{"compound": "bond cleavage in Ti(CH3)Cl3* giving Ti(CH2)Cl3* + H* on Si-terminated C54-TiSi2(111) after preadsorption of 5.9 I atoms nm⁻²", "system": "surface cell area 1.36 nm²", "method": "harmonic transition-state theory on rev-vdW-DF2", "remark": "this method missed its lab check on clean surfaces' barriers; an adsorbed state may be short-lived; the layer has a lower arrangement that the search missed; the surface itself rearranges; may be too fast, as any rise to the separated fragments isn't counted", "log10 of the forward rate constant in s⁻¹ (200 °C)": -5.7, "log10 of the forward rate constant in s⁻¹ (300 °C)": -2.7, "log10 of the forward rate constant in s⁻¹ (400 °C)": -0.5}
{"compound": "surface reaction CH2CCCCH_ads → CH2CCC_ads + CH_ads at the Co/Si-terminated (110) surface of CoSi2", "method": "harmonic transition-state theory on rev-vdW-DF2", "remark": "this method missed its lab check on barriers; the surface itself rearranges", "log10 of the forward rate constant in s⁻¹ (200 °C)": 0.3, "log10 of the forward rate constant in s⁻¹ (300 °C)": 2.6, "log10 of the forward rate constant in s⁻¹ (400 °C)": 4.3, "log10 of the backward rate constant in s⁻¹ (300 °C, per site at unit coverages)": 3.8}
{"compound": "reaction Mo(acac)3* → Mo(CH3C(O)CC(CH3)O)(acac)2* + H* on Mo(110) predosed with 24.0 B per nm²", "system": "1.75 nm² cell, acac: acetylacetonate", "method": "harmonic transition-state theory on optB88-vdW//rev-vdW-DF2", "remark": "the same calculation in rev-vdW-DF2 missed its lab check on clean surfaces' barriers; the search may have missed a lower arrangement of the layer; may be too fast, as any rise to the separated fragments isn't counted", "log10 of the forward rate constant in s⁻¹ (200 °C)": 5.2, "log10 of the forward rate constant in s⁻¹ (300 °C)": 6.6, "log10 of the forward rate constant in s⁻¹ (400 °C)": 7.6, "log10 of the reaction probability per collision from the gas (300 °C)": 0.0}
{"compound": "AlClF* → AlF* + Cl* on D0₂₃-ZrAl3(110), Al-terminated", "method": "harmonic transition-state theory on r²SCAN+rVV10//rev-vdW-DF2", "remark": "the same calculation in rev-vdW-DF2 missed its lab check on barriers", "log10 of the forward rate constant in s⁻¹ (200 °C)": 8.2, "log10 of the forward rate constant in s⁻¹ (300 °C)": 9.1, "log10 of the forward rate constant in s⁻¹ (400 °C)": 9.7, "log10 of the backward rate constant in s⁻¹ (300 °C, per site at unit coverages)": 10.4}
{"compound": "the reaction SiI* + H* → HI* + Si* on Si-terminated TaSi2(10-12) precovered with 7.9 Si per nm²", "system": "1.53 nm² cell", "method": "harmonic transition-state theory on r²SCAN+rVV10//rev-vdW-DF2", "remark": "the same calculation in rev-vdW-DF2 missed its lab check on clean surfaces' barriers; the surface itself rearranges", "log10 of the forward rate constant in s⁻¹ (200 °C, per site at unit coverages)": -0.1, "log10 of the forward rate constant in s⁻¹ (300 °C, per site at unit coverages)": 2.4, "log10 of the forward rate constant in s⁻¹ (400 °C, per site at unit coverages)": 4.1}
{"compound": "the reaction Al(CH3)2Cl* → Al(CH3)2* + Cl* on Al-terminated Al3Ti(110) precovered with 6.4 I per nm²", "system": "1.4 nm² cell", "method": "harmonic transition-state theory on optB88-vdW//rev-vdW-DF2", "remark": "the same calculation in rev-vdW-DF2 missed its lab check on clean surfaces' barriers; the surface itself rearranges; the layer rearranges into a lower form than its reference; an adsorbed state may be short-lived; the layer has a lower arrangement that the search missed; the saddle has no imaginary mode on a rigid slab; counts from the reactant's rearranged layer; the top may be too high, as its layer is in a higher form than the reactant's; may be too fast, as any rise to the separated fragments isn't counted", "log10 of the forward rate constant in s⁻¹ (200 °C)": 4.3, "log10 of the forward rate constant in s⁻¹ (300 °C)": 5.7, "log10 of the forward rate constant in s⁻¹ (400 °C)": 6.6}
{"compound": "the reaction Ru(Me-amd)2(CO)2* → Ru(CH3NC(CH3)NCH2)(Me-amd)(CO)2* + H* on Ru(0001) precovered with 12.6 Si per nm²", "system": "1.59 nm² cell, Me-amd: N,N'-dimethylacetamidinate", "method": "harmonic transition-state theory on optB88-vdW//rev-vdW-DF2", "remark": "the same calculation in rev-vdW-DF2 missed its lab check on clean surfaces' barriers; the surface itself rearranges; an adsorbed state may be short-lived; the layer has a lower arrangement that the search missed; the search may have missed a lower arrangement of the layer", "log10 of the forward rate constant in s⁻¹ (200 °C)": 6.4, "log10 of the forward rate constant in s⁻¹ (300 °C)": 7.3, "log10 of the forward rate constant in s⁻¹ (400 °C)": 8.0}
{"compound": "C2H6* → C2H5* + H* step on the (101) face of Al/Cu-terminated θ-CuAl2", "method": "harmonic transition-state theory on optB88-vdW//rev-vdW-DF2", "remark": "the same calculation in rev-vdW-DF2 missed its lab check on barriers", "log10 of the forward rate constant in s⁻¹ (200 °C)": -4.4, "log10 of the forward rate constant in s⁻¹ (300 °C)": -1.7, "log10 of the forward rate constant in s⁻¹ (400 °C)": 0.2, "log10 of the backward rate constant in s⁻¹ (300 °C, per site at unit coverages)": 0.7, "log10 of the reaction probability per collision from the gas (300 °C)": -13.3}